Calculated properties

amorphous 2:3:1 indium-gallium-zinc oxide, O atom (bonded to 1 In and 2 Ga; 3.70 Å from the defect) at interstitial H (charge +1; as a hydroxyl; nearest metals Ga at 2.4 Å, Ga at 2.6 Å, In at 2.7 Å, Ga at 2.8 Å and Ga at 3.0 Å)
functional: r²SCAN
remark: not checked against measurements; a learned potential made the glass; without the cell's charged background, about 0.2 eV higher per unit of positive charge; with the core hole its sign may differ
O 1s BE shift (initial state only) vs. mean O BE of the defect-free film: -0.36 eV
O 1s binding energy shift in the initial-state approximation, relative to the same atom without the defect: 0.02 eV